Simulation summary

Compound  Case  Theory  Remark  Enthalpy at 298 K relative to the separated reactants [kJ/mol]
intermediate of the gas-phase abstraction RhCl3 + GeH3 → RhCl2 + GeH3Cl  doublet, both the original and the newly formed bonds present  PBE0-D3(BJ)//ωB97X-D3(BJ)  not checked against measurements; a ground state's spin is unsure  -245.9
reactant complex (RC) of the silylation AlF₃(g) + Si₂Cl₆(g) → Al(SiCl₃)F₂(g) + SiCl₃F(g)  2S+1 = 1  r2SCAN-D4//ωB97X-D3(BJ)  not checked against measurements  -54.0
entrance-channel complex of the gas-phase abstraction reaction Sb(N(CH₃)₂)3 + H -> Sb(CH₃NCH₂)(N(CH₃)₂)2 + H₂  doublet spin state  PW6B95-D3(BJ)//ωB97X-D3(BJ)  not checked against measurements  -44.8
prereaction complex for the ligand exchange SiH(OCH₃)₃(g) + BH₃(g) → SiH₂(OCH₃)₂(g) + BH₂OCH₃(g)  2S+1 = 1  r2SCAN-D4//ωB97X-D3(BJ)  not checked against measurements  -79.3